First-principles data

1. TaPtS2Se2 in P3m1, neutral Ta vacancy, 24-atom cell, from the pure elements: HSE06 (remark: doubtful: it includes the strain energy of another functional's geometry) defect formation enthalpy ΔHf 3.66 eV
2. In₃Ga₄P₇ in R3m: PBEsol bulk modulus K 75 GPa
3. ordered In₀.₅Al₀.₅P₀.₅Sb₀.₅ in P3m1, point defect Sb_{P}⁰, 36-atom cell, μi = μi(pure element): HSE06 (remark: doubtful: it includes the strain energy of another functional's geometry) defect formation enthalpy ΔHf 0.12 eV
4. MoNi₂Zn (110) surface in P4/mmm, 11.1 Å slab: LDA WF 4.74 eV
5. Ag₅F₄Br in I4/m: r²SCAN mean atomic volume 16.4 Å³/atom
6. PdPt11Te6 in P1, close pair: r2SCAN+SOC (remark: doubtful: it includes the strain energy of another functional's geometry) pair interaction energy (negative = attractive) 0.219 eV
7. K₂MgSnTe₄ in I4̄2m: PET-OMat-S+D3(BJ) (machine-learned potential) Hill shear modulus 12.45 GPa, Young's modulus (Voigt–Reuss–Hill average) 31.13 GPa, elastic stiffness c11 37.14 GPa, elastic stiffness c12 13.99 GPa, elastic stiffness c13 8.72 GPa, elastic stiffness c33 50.05 GPa
8. ordered In₀.₆Al₀.₄P₀.₆Sb₀.₄ in Cm, point defect Si_{P} (site 3 of 3), on 1 of 9 sublattice sites: PET-OMAD-S+D3(BJ) (machine-learned potential) substitution energy 1.46 eV
9. Hf₄VN₄ in I4/m: TM calculated band gap Eg 0.00 eV
10. In6Ga4As3P3Sb4 in C222: r²SCAN average distance from P to its 4 nearest neighbors 2.529 Å
11. NbV5 in P-3m1: PET-OMat-S (machine-learned potential) Hill shear modulus 14.16 GPa, Young's modulus (Voigt–Reuss–Hill average) 41.29 GPa, elastic stiffness c11 183.8 GPa, elastic stiffness c12 151.9 GPa, elastic stiffness c13 151.5 GPa, elastic stiffness c33 181.2 GPa
12. Al5Si in P-62m, (10-10) surface, 16.9 Å film: MACE-MPA-0 (machine-learned potential) specific surface energy 0.85 J/m^2
13. strontium iodide (010) surface in Pbca, 15.2 Å slab: PET-OMat-S+D3(BJ) (machine-learned potential) specific surface energy 0.29 J/m^2
14. MnFe₂Ni in R3̄m: MEAM (force field) mean atomic volume 11.8 Å³/atom
15. Ru₂CuAl₃ in P4/nmm, point defect V_{Al}⁰ (8-fold site), 24-atom host supercell: HSE12 N(E) within ~0.4 eV of EF 0.224 states/eV per atom
16. La₂Au₃GaAl₄ in P4̄m2: PBEsol lattice parameter a 4.391 Å, c 10.48 Å